Calculated properties

- hexagonal Ta$_2$Mn$_3$Ge (P6$_3$/mmc, #194): r²SCAN absolute value of the spin moment μ$_S$ at the Ta site (SOC included) 0.18 μ_B, absolute value of the spin moment μ$_S$ at the Mn site (SOC included) 2.18 μ_B